Simulation summary

The (11-20) surface of YAlCO [P63mc] (6.9 Å film) was studied in BEEF-vdW, where its valence band maximum below the vacuum level equals 3.8 eV.
Within hybrid DFT (HSE06), Ni substituting for Pt (site 1 of 4) in Pt9Zn2Sn [P4/mmm] (1 in 18) (remark: doubtful: it includes the strain energy of another functional's geometry) is found to have an energy of substitution of 0.4 eV.
Within hybrid DFT (HSE06), the (110) facet of orthorhombic BaZn2 [Imma, orthorhombic] (8.4 Å film) is found to have a computed band-gap energy of 0.0 eV.
Within DFT-PBEsol, Sc9Bi3C2N [P-3m1] is found to have an average volume per atom of 18 Å^3/atom.
cubic SrCaGa4 [F-43m, cubic] was studied in DFT (LDA) (remark: doubtful: it includes the strain energy of another functional's geometry), where its formation energy from the elements equals -0.5 eV atom⁻¹.
Within PET-OMat-S (machine-learned potential), Pb substituting for Zr in hexagonal Zr2GaN [P63/mmc, hexagonal] (1 in 16) is found to have an energy of substitution of 3.7 eV.
Within vdW-DF-C09, the (010) facet of orthorhombic BaMg5Pt2 [Immm, orthorhombic] (8.2 Å film) is found to have a WF of 2.6 eV.
The (11-20) facet of trigonal HfZrNb2N4 [P3m1, trigonal] (4.6 Å film) was studied in DFT-PBEsol, where its specific surface energy equals 2.7 J m-2.
The (010) facet of orthorhombic Hf6CoPd2 [Amm2, orthorhombic] (20.6 Å film) was studied in hybrid DFT (HSE06), where its WF equals 4.3 eV.
Within DFT (r2SCAN), a neutral vacant K site in monoclinic K2Se5 [C2/m, monoclinic] (28-atom cell) is found to have an average outward breathing displacement of the defect's nearest neighbours of 0.011 Å and a maximum change in position of a host atom of 0.387 Å.
Within DFT-PBEsol, a (10-10) film of Zr3RhCo2Ga3 (about 12 Å thick (on the ordered crystal's own axes), with Ni for the outermost Co) is found to have a computed band-gap energy of 0.0 eV.
Within HSEsol, the (100) facet of orthorhombic In2AlNP2 [Imm2, orthorhombic] (9.4 Å film) is found to have a computed band-gap energy of 1.4 eV.
Within hybrid DFT (HSE06), orthorhombic TaNb2Ge6 [C222, orthorhombic] (remark: doubtful: it includes the strain energy of another functional's geometry) is found to have a formation energy from the elements of -0.4 eV atom⁻¹.
Within DFT (r2SCAN), neutral antisite Pd on the Zr sublattice in hexagonal ZrPdAg [P63/mmc, hexagonal] (36-atom cell) (remark: doubtful: the cell's symmetry or starting geometry may have kept it from a lower structure) is found to have an average outward breathing displacement of the defect's nearest neighbours of -0.028 Å and a maximum change in position of a host atom of 0.045 Å.
Within r²SCAN+rVV10, S substituting for Br in monoclinic PtBr2I2 [C2/m, monoclinic] (1 in 10) is found to have an energy of substitution of 1.7 eV.
monoclinic Pd7AuAl8 [Cm, monoclinic] was studied in PET-OMat-S (machine-learned potential), where its formation energy from the elements equals -0.7 eV atom⁻¹.
monoclinic Cu2HgSiTeS3 [Cm, monoclinic] was studied in DFT (r2SCAN), where its average volume per atom equals 21 Å^3/atom.
CdHgSeTe [Pmc21] was studied in DFT (r2SCAN), where its average volume per atom equals 32 Å^3/atom.
Within DFT (r2SCAN), a neutral vacant Cd site (site 4 of 6) in trigonal Cd6SeTe5 [P3m1, trigonal] (36-atom cell) is found to have an average outward breathing displacement of the defect's nearest neighbours of -0.223 Å and a maximum change in position of a host atom of 0.277 Å.
Within DFT (LDA), orthorhombic Ni2Pt2Al3Si5 [Fmm2, orthorhombic] (remark: doubtful: it includes the strain energy of another functional's geometry) is found to have a formation energy from the elements of -0.6 eV atom⁻¹.
Within hybrid DFT (HSE06), Ag6GeSO8 [I41/amd] (remark: doubtful: it includes the strain energy of another functional's geometry) is found to have a formation energy from the elements of -0.8 eV atom⁻¹.
rhombohedral CrGa2AlO6 [R3, rhombohedral] was studied in hybrid DFT (HSE06), where its computed widest gap in the density of states around EF equals 4.924 eV, its computed HOMO-LUMO energy gap ΔEHL equals 4.924 eV and its highest spin moment of any atom equals 2.603 μB.
Sr3SiO [Pnma] was studied in AM05 (remark: doubtful: it includes the strain energy of another functional's geometry), where its formation energy from the elements equals -1.5 eV atom⁻¹.
Within DFT-PBEsol, neutral antisite Zn on the Cd sublattice in monoclinic Cd2SnZn2Te5 [Cm, monoclinic] (30-atom cell, from the pure elements) is found to have a defect formation enthalpy ΔHf of 0.0 eV.
Within DD-RSH-CAM+SOC, tetragonal BaWO4 is found to have a computed widest gap in the density of states around EF of 8.361 eV and a computed HOMO-LUMO energy gap ΔEHL of 8.361 eV.
As substituting for Ge (next to 4 Sn) in trigonal Sn5Ge7 [P3, trigonal] (1 in 21) was studied in vdW-DF2, where its D(E) averaged from about 0.4 eV below to about 0.4 eV above EF equals 0.203 states/eV per atom.
Neutral Cu at an interstitial site in tetragonal CsAgCl2 (32-atom cell) was studied in r²SCAN0, where its computed widest gap in the density of states around EF equals 3.271 eV and its highest spin moment of any atom equals 0.043 μB. In experiments on CsAgCl2 (Cmcm), the optical gap is 4.38 eV (powder, indirect, microcrystals grown with NaCl additive (Na/Ag = 0.5), Tauc plot).
The (110) facet of orthorhombic In2AlP3 [Cmc21, orthorhombic] (4.0 Å film) was studied in hybrid DFT (HSE06), where its computed direct band gap equals 3.079 eV.
Sn substituting for Mg (next to 4 In and 8 Mg) in Mg6InAl [P4/mmm] (1 in 24) was studied in DFT (r2SCAN), where its D(E) averaged from about 0.4 eV below to about 0.4 eV above EF equals 0.396 states/eV per atom.
CoSi [R-3m] was studied in DFT-PBEsol, where its magnetic moment per atom equals 0.2 Bohr magnetons per atom.
A neutral vacant Cd site (site 1 of 2) in orthorhombic Cd3ZnS4 [Amm2, orthorhombic] (32-atom cell, from the pure elements) was studied in DFT-PBEsol (remark: doubtful), where its defect formation enthalpy ΔHf equals 3.9 eV.
The (11-20) facet of hexagonal SrRhAs [P63/mmc, hexagonal] (4.2 Å film) was studied in TM, where its WF equals 3.3 eV.